Calculated properties

When rhombohedral ordered ZnS0.5Se0.25Te0.25 (R3m) is calculated with vdW-DF3-opt2, the E_form is -0.67 eV atom⁻¹.